Formula & Method & Shortest bond from adsorbate C to surface Ir [Å] & Longest C-C bond length within the adsorbate [Å] & C-H bond length within the adsorbate [Å] \\
\hline
CH$_{2}$CHC adsorbate on Ir(211) & rev-vdW-DF2 & 2.03 & 1.49 & 1.10 \\